O4TcZr in I4_1md, #109 was studied in HSE06, where its calculated band gap equals 2.31 eV.